Compound & Space group & Method & Remark & Result \\
\hline
Ba2V(BO3)2 & C2/m & r²SCAN+U & - & upper limit of the phonon spectrum 1324 cm⁻¹; maximum longitudinal phonon frequency at the Gamma point 1323 cm⁻¹; average phonon frequency ⟨ω⟩ 449 cm⁻¹; Debye temperature from the first moment of the phonon density of states 862 K; largest phonon band gap 246 cm⁻¹; zero-point vibrational energy 83.6 meV atom⁻¹ \\
Ba6Te2Se3S & C2/m & r²SCAN+rVV10 & - & upper limit of the phonon spectrum 193 cm⁻¹; maximum longitudinal phonon frequency at the Gamma point 193 cm⁻¹; average phonon frequency ⟨ω⟩ 97 cm⁻¹; Debye temperature from the first moment of the phonon density of states 185 K; largest phonon band gap 0 cm⁻¹; zero-point vibrational energy 17.9 meV atom⁻¹ \\
α-NaFeO2 & R-3m & r²SCAN+U & - & upper limit of the phonon spectrum 586 cm⁻¹; maximum longitudinal phonon frequency at the Gamma point 578 cm⁻¹; average phonon frequency ⟨ω⟩ 326 cm⁻¹; Debye temperature from the first moment of the phonon density of states 626 K; largest phonon band gap 0 cm⁻¹; zero-point vibrational energy 60.7 meV atom⁻¹ \\
BaSrMgTeO6 & F-43m & r²SCAN & - & upper limit of the phonon spectrum 758 cm⁻¹; average phonon frequency ⟨ω⟩ 329 cm⁻¹; Debye temperature from the first moment of the phonon density of states 631 K; largest phonon band gap 79 cm⁻¹; zero-point vibrational energy 61.1 meV atom⁻¹; isochoric specific heat capacity (298 K) 0.416 kJ/(kg K) \\
Y2ZnTiO6 & R3 & r²SCAN & - & upper limit of the phonon spectrum 709 cm⁻¹; maximum longitudinal phonon frequency at the Gamma point 708 cm⁻¹; average phonon frequency ⟨ω⟩ 336 cm⁻¹; Debye temperature from the first moment of the phonon density of states 644 K; largest phonon band gap 33 cm⁻¹; zero-point vibrational energy 62.4 meV atom⁻¹ \\
CuAl3Se5 & P1 & r²SCAN & - & upper limit of the phonon spectrum 426 cm⁻¹; maximum longitudinal phonon frequency at the Gamma point 423 cm⁻¹; average phonon frequency ⟨ω⟩ 200 cm⁻¹; Debye temperature from the first moment of the phonon density of states 383 K; largest phonon band gap 77 cm⁻¹; zero-point vibrational energy 37.1 meV atom⁻¹ \\
BiFePtO6 & P-31c & r²SCAN+U & may be too low, without LO-TO splitting & upper limit of the phonon spectrum 614 cm⁻¹ \\
CdInAsS & R3m & r²SCAN+rVV10 & - & upper limit of the phonon spectrum 314 cm⁻¹; maximum longitudinal phonon frequency at the Gamma point 314 cm⁻¹; average phonon frequency ⟨ω⟩ 159 cm⁻¹; Debye temperature from the first moment of the phonon density of states 304 K; largest phonon band gap 40 cm⁻¹; zero-point vibrational energy 29.5 meV atom⁻¹ \\